[r²SCAN] Ba₆OSi₂ (space group P2₁/c, #14): elastic stiffness C46 = 0.6 GPa
[r²SCAN] Rb2BaPt2(CN)8 (space group P4/mmm): elastic stiffness C11 = 51.1 GPa, elastic stiffness C12 = 35.6 GPa, elastic stiffness C13 = 10.9 GPa, elastic stiffness C33 = 23.1 GPa, elastic stiffness C44 = 4.2 GPa, elastic stiffness C66 = 18.6 GPa
[r²SCAN+rVV10] BaBi₂Mg (space group I4/mmm, #139): elastic stiffness C11 = 78.7 GPa, elastic stiffness C12 = 20.9 GPa, elastic stiffness C13 = 19.0 GPa, elastic stiffness C33 = 49.2 GPa, elastic stiffness C44 = 24.6 GPa, elastic stiffness C66 = 33.8 GPa
[r²SCAN] As₃CuOSm₂ (space group Pnma, #62): elastic stiffness C44 = 69.2 GPa, elastic stiffness C55 = 38.9 GPa, elastic stiffness C66 = 27.8 GPa